Calculated properties

* monoclinic ZrO₂ (P2₁/c), Ba_{Zr}, spin-polarized, total moment 0 μB at charge state 0 and 1 μB at charge state -1: r²SCAN (remark: one charge is never the lowest (negative U); this method missed its lab check) charge-state transition level (0/-1) referenced to the VBM 0.80 eV, charge-state transition level (0/-1) under the CBM 3.36 eV
* tetragonal GeO₂, Sr_{Ge}: r2SCAN with HSE06 band edges + a polaron self-interaction correction (remark: the host's gap may be too narrow) charge-state transition level (-1/-2) referenced to the VBM 1.60 eV, charge-state transition level (-1/-2) under the CBM 2.16 eV
* alpha-Al₂O₃ (R-3c), Zr_{Al}–F_{O}, most favourable atomic arrangement for each defect charge: HSE06 (remark: the spin is unsure; not checked against measurements) charge-state transition level (+1/0) referenced to the VBM 6.51 eV, pressure derivative of the (+1/0) level position above the valence-band maximum 21 meV/GPa, pressure coefficient of E_C − ε(+1/0) 30 meV/GPa
* ZnGaInO₄ (P2/m), Zn_{Ga}–Ga_{Zn}, cation-ordered structure, total magnetic moment 1 μB for q = +1 and 0 μB for q = 0, metastable configuration at q = +1: HISS (remark: this method missed its lab check) charge-state transition level (+1/0) referenced to the VBM 0.66 eV, charge-state transition level (+1/0) under the CBM 3.38 eV
* CdTe, Rh_{Cd}: r2SCAN+rVV10 with HSE06 band edges (remark: spin-orbit coupling matters here, and is left out; less sure for a partly filled d or f shell; a charge may not be stable) charge-state transition level (+2/+1) referenced to the VBM 0.02 eV, charge-state transition level (+2/+1) under the CBM 1.55 eV
* zinc-blende ZnS (F-43m), Au_{Zn}: HSE06 (remark: spin-orbit coupling matters here, and is left out; less sure for a partly filled d or f shell; the host's gap may be too narrow) charge-state transition level (+1/0) referenced to the VBM 0.29 eV, charge-state transition level (+1/0) under the CBM 3.09 eV, charge-state transition level (0/-1) referenced to the VBM 1.06 eV, charge-state transition level (0/-1) under the CBM 2.31 eV [measured: ZnS (phase not stated): defect level above the valence band 1200 meV (for Au, acceptor)]
* trigonal Te, Feᵢ: HSE06 (remark: an unsure finite-size correction; a lower state may be missing; spin-orbit coupling matters here, and is left out; less sure for a partly filled d or f shell; a charge may not be stable; this method missed its lab check) charge-state transition level (+2/+1) referenced to the VBM 0.28 eV, charge-state transition level (+2/+1) under the CBM 0.34 eV
* rutile TiO₂ (P4₂/mnm), vanadium dopant on a Ti site, spin-polarized, total moment 1 μB at charge state 0 and 2 μB at charge state -1: DD-r2SCAN (remark: depends on the cell's size) charge-state transition level (0/-1) referenced to the VBM 2.18 eV, charge-state transition level (0/-1) under the CBM 1.30 eV
* CdMg₃Te₄ (P-43m), Y_{Mg}, ordered phase of the alloy: r2SCAN+rVV10 with HSE06 band edges (remark: the carriers may be the host's own; spin-orbit coupling matters here, and is left out; less sure for a partly filled d or f shell; the host's gap may be too narrow; this method missed its lab check) charge-state transition level (+1/-1) referenced to the VBM 2.49 eV, charge-state transition level (+1/-1) under the CBM 0.26 eV
* cubic Y2O3 (Ia-3), N on O's site, net spin 2 μB at charge +3 and 1 μB at charge +2: HSE06 (remark: it has rearranged away from the named sites; one charge is never the lowest (negative U)) charge-state transition level (+3/+2) referenced to the VBM 1.20 eV, charge-state transition level (+3/+2) under the CBM 4.46 eV
* MgZn7Se8 (F-43m), P on Zn's site, an ordered alloy, on the 24g site with 4 Se neighbours at a mean 2.46 Å: G0W0@r2SCAN + r2SCAN relaxation energies (remark: a charge may not be stable; an unsure finite-size correction; the host's gap may be too narrow; not converged with the cell's size; not checked against measurements) charge-state transition level (+3/+2) referenced to the VBM 0.48 eV
* m-HfO₂, La_{Hf}–C_{O}, most favourable atomic arrangement for each defect charge: DD-r2SCAN (remark: not checked against measurements) charge-state transition level (0/-1) referenced to the VBM 3.74 eV, pressure derivative of the (0/-1) level position above the valence-band maximum -4 meV/GPa, pressure coefficient of E_C − ε(0/-1) 11 meV/GPa
* an extra La atom in amorphous Na2Si2O5, mean over cells' lowest sites: DD-PBE0 on r2SCAN geometries (remark: not checked against measurements; a learned potential made the glass; a charge between them is left out, as it didn't stay on the guest) charge-state transition level (+3/+1) referenced to the VBM 5.59 eV
* ferroelectric TaLiO₃ (R3c), Clᵢ: G0W0@r2SCAN + r2SCAN relaxation energies (remark: a lower state may be missing; the guest may have taken a host atom's site; the host's gap is unsure; not converged with the cell's size; not checked against measurements) charge-state transition level (+3/+1) referenced to the VBM 1.87 eV
* ZrHfO₄ (Cmmm), Mn_{Zr}: r2SCAN with HSE06 band edges (remark: less sure for a partly filled d or f shell; a charge may not be stable; the carriers may be the host's own; the host's gap may be too narrow; this method missed its lab check) charge-state transition level (+2/0) referenced to the VBM 0.17 eV, charge-state transition level (+2/0) under the CBM 5.13 eV
* cubic diamond (C), Sn_{C}–Be_{C}, most favourable atomic arrangement for each defect charge: DD-r2SCAN charge-state transition level (+1/0) referenced to the VBM 0.58 eV, pressure derivative of the (+1/0) level position above the valence-band maximum 3 meV/GPa, pressure coefficient of E_C − ε(+1/0) 3 meV/GPa